DFT results

## BeTe (beryllium telluride) [F-43m, cubic], (111) surface, Be atom 2.08 Å beneath the outermost atom on one side of a stepped slab, thickness 19.6 Å, in-plane cell 8.01 Å × 8.01 Å, cell angle 60°
r²SCAN results
remark: may depend on the slab's thickness
Bader charge: 1.49 e
nearest-neighbour Be-Be distance: 2.081 Å

## added Ir atom in a-Zn2SiO4, +2 charge state, Fermi level at the middle of the gap, averaged over supercells using the most stable site in each
r²SCAN results
remark: not checked against measurements; a learned potential made the glass
heat of solution relative to bulk Ir: 2.20 eV
incorporation energy relative to an isolated Ir atom: -4.91 eV

## Ru (ruthenium) [P63/mmc, hexagonal], substrate-free layer, 0.68 nm thick, parallel to the (11-20) plane, 5 atomic layers thick, top surface covered by an ordered oxygen overlayer at 5 atoms nm⁻²
r²SCAN results
remark: magnetic here, unlike the bulk, perhaps spuriously; functionals differ widely on its moments
N(EF) per atom of the conductor: 0.974 states/(eV atom)

## W(NtBu)2(NMe2)2 adsorbed on bare Cu2O(111), molecular adsorption, coverage 0.81 nm⁻²
rev-vdW-DF2//r2SCAN+rVV10 results
remark: not checked against measurements
E_slab+ads − E_slab − E_ads,free: -2.84 eV

## periclase (magnesium oxide), Ni dopant on a Mg site, net spin moment: 0 μB for charge +2, 1 μB for charge +1
r²SCAN results
remark: such values missed their lab check
relaxation energy in charge state +2, from the equilibrium geometry of charge state +1: 1.10 eV
Huang-Rhys parameter for charge state +2, from the relaxed geometry of charge state +1: 16
ħΩ (charge +2, +2/+1 configuration coordinate): 59 meV
relaxation energy in charge state +1, from the equilibrium geometry of charge state +2: 1.27 eV
Huang-Rhys parameter for charge state +1, from the relaxed geometry of charge state +2: 19
ħΩ (charge +1, +2/+1 configuration coordinate): 60 meV

## amorphous-SiO2/β-Ga2O3(-201) stack, Si atom (bonded to 3 O at 1.60 to 1.64 Å and 1 Si at 2.28 Å; 2.6 Å from the defect's centre; 2.5 Å into the amorphous SiO2 from the interface) at an O vacancy (charge 0; 1.3 Å into the amorphous SiO2 from the interface) in a stack
HSE06 ΔSCF results
remark: atoms' shifts narrowly missed their lab check; one small model of the interface; the frozen core made Si's shifts 12% too large in test molecules
EB − ⟨EB⟩ for Si 2p (average taken inside the amorphous SiO2 without the defect): -1.96 eV

## Mn substituting for W at the coincidence interface of tetragonal WSi2(110) with Si-terminated 3C-SiC(111), one solute atom per 0.71 nm², matched at 4:9 surface cells, rotated by 0.2°, SiC strained by -1.7% and -2.5%
RPBE results
remark: the same calculation in r2SCAN missed its lab check; an idealized interface, with no sites tried inside the SiC; includes a transfer of charge that parted faces wouldn't have
effect of solute on work of separation, per solute atom, Rice-Wang (positive = cohesion-enhancing, negative = embrittling), SiC-side fracture surface carrying the solute: 1.31 eV

## splitting of chemisorbed SiClF3 into adsorbed SiClF2 and a fluorine adatom on Si-terminated Mo5Si3(110)
harmonic transition-state theory on RPBE//rev-vdW-DF2 results
remark: DFT didn't follow the whole path
log10 of the reverse reaction rate per site in s⁻¹ at unit coverages and 300 °C: 2.3
log₁₀ of the surface reaction probability per collision from the gas phase at 300 °C: -14.7